Computed values

With DFT-HSE06, we obtain for the Be_C–N_C pair in cubic diamond (C) (energetically preferred configuration in each charge state) a relaxation volume for q = +1, EF at the VBM of 3.5 Å³, a ΔV_rel (q = +1, EF = EC) of 4.4 Å³, a change in formation energy per unit tensile biaxial strain in the (001) plane for charge state +1 with the Fermi level at the valence band maximum of -182 meV/%, a strain derivative of the defect formation energy for uniaxial stress along [110] (tensile strain positive), charge state +1, EF at the VBM, minimum over defect orientations of -118 meV/% and a max ∂E_form/∂ε for [110] uniaxial stress, tension positive, maximum taken over orientations, charge state q = +1, εF = VBM of -62 meV/%.

Calculations on the Cl_O–Ga_Al pair in α-Al2O3 (energetically preferred configuration in each charge state) with DFT-r2SCAN (remark: not checked against measurements) yield a relaxation volume for q = +2, EF at the VBM of 16.6 Å³ and a ΔV_rel (q = +2, EF = EC) of 32.5 Å³.

With DFT-HSE06, we obtain for the S_P–H_i pair in zinc blende GaP (energetically preferred configuration in each charge state) (remark: the pair may not be bound; not checked against measurements) a relaxation volume for q = +2, EF at the VBM of 14.9 Å³, a ΔV_rel (q = +2, EF = EC) of 8.6 Å³, a lowest (most negative or least positive) strain derivative of the formation energy among defect orientations, (001) biaxial tension, charge state +2, Fermi level at the valence band maximum of -94 meV/%, a (dE_f/dε_∥)_max over orientations, (001) biaxial strain, tension positive, q = +2, EF = E_VBM of -93 meV/%, a strain derivative of the defect formation energy for uniaxial stress along [110] (tensile strain positive), charge state +2, EF at the VBM, minimum over defect orientations of -64 meV/% and a max ∂E_form/∂ε for [110] uniaxial stress, tension positive, maximum taken over orientations, charge state q = +2, εF = VBM of -27 meV/%.

Calculations on the F_O–Zr_Si pair in alpha-quartz O2Si (energetically preferred configuration in each charge state) with DFT-HSE06 (remark: not checked against measurements) yield a relaxation volume for q = -1, EF at the VBM of 32.5 Å³, a ΔV_rel (q = -1, EF = EC) of 15.7 Å³, a change in formation energy per unit tensile biaxial strain in the (001) plane for charge state -1 with the Fermi level at the valence band maximum of -128 meV/%, a strain derivative of the defect formation energy for uniaxial stress along [100] (tensile strain positive), charge state -1, EF at the VBM, minimum over defect orientations of -111 meV/% and a max ∂E_form/∂ε for [100] uniaxial stress, tension positive, maximum taken over orientations, charge state q = -1, εF = VBM of -9 meV/%.

With DFT-r2SCAN, we obtain for Hf on La's site next to interstitial O in hexagonal La2O3 in P-3m1 (in its lowest form at each charge) (remark: not checked against measurements) a relaxation volume for q = +2, EF at the VBM of 6.8 Å³ and a ΔV_rel (q = +2, EF = EC) of 7.4 Å³.

With DFT-HSE06, we obtain for a vanadium interstitial in cubic O3Y2 in Ia-3 (in the most stable geometry along its diffusion pathway) (remark: not checked against measurements) a relaxation volume for q = +2, EF at the VBM of 7.7 Å³ and a ΔV_rel (q = +2, EF = EC) of 17.0 Å³.

With DD-r²SCAN, we obtain for the Zn_Cu–H_i pair in cuprite (Cu2O) (energetically preferred configuration in each charge state) (remark: not checked against measurements) a relaxation volume for q = -1, EF at the VBM of -5.3 Å³ and a ΔV_rel (q = -1, EF = EC) of -8.7 Å³.

Calculations on the Sc_Zr–V_O pair in monoclinic O2Zr in P2_1/c (energetically preferred configuration in each charge state) with DD-r²SCAN (remark: not checked against measurements) yield a relaxation volume ΔV_rel of the 0 charge state of -1.2 Å³.